Task: estimate the PBEsol result for Sr2HfZrO6 in P4/mmm (on the lattice of Sr2HfTiO6).
Answer: avg. NN distance rNN 2.163 angstrom and average distance from the Zr site to its 6 nearest neighbors 2.005 angstrom

Q: What does PBEsol give for AuPO2 in No. 166?
A: The avg. NN distance rNN is 2.073 angstrom, the lattice parameter along the a axis is 3.070 angstrom, the cell parameter along the c axis is 18.90 angstrom and the average distance from the P site to its 6 nearest neighbors is 2.073 angstrom.